formula	symmetry	case	theory	tensile surface stress averaged over directions [N/m]
orthorhombic In6Ni3La(010)	Pmmn	Ni termination above half a plane of In, half a plane of In and LaNiIn2	r²SCAN	0.9
orthorhombic Sn3PbTe4(201)	Cmmm	Sn3PbTe4 termination above Sn3PbTe4	r²SCAN+rVV10	-0.1
Zr4Cr4Si7	I4/mmm	(110) surface, ending in 0.5 Si (out of 3 Si) over half a plane of Cr, 2.5 Si (out of 3 Si) and 2 Si	r²SCAN	0.9
orthorhombic VYO4(010)	Cmcm	half a plane of Y termination above 2 O	r²SCAN	-0.9
orthorhombic Na2CsBO3(011)	Pmmn	CsNa termination above O	r²SCAN	0.4
Rb2WCl6	C2/m	(001) surface, ending in RbCl3 over W	r²SCAN+U+rVV10	0.0
orthorhombic Ga5Y3(100)	Pnma	Ga termination above Ga and 2 Y	r²SCAN	0.7
MnPdGe	P-62m	(10-10) surface, ending in Mn over Ge	r²SCAN	1.5
orthorhombic NiPr(110)	Cmcm	Pr termination above Ni	r²SCAN	1.6
TiCo2B4	Immm	(011) surface, ending in half a plane of Ti over Co	r²SCAN	0.8
hexagonal AuSmGe(10-10)	P6_3mc	half a plane of Sm termination above AuGe	r²SCAN	-0.7
B1 LuSe(100)	-	LuSe termination above LuSe	r²SCAN	4.4